First-principles data

We ran SevenNet-l3i5 (machine-learned potential) on AlMn₂Y₂Sb (Amm2, no. 38) and found that its volume is 21.6 Å³ per atom.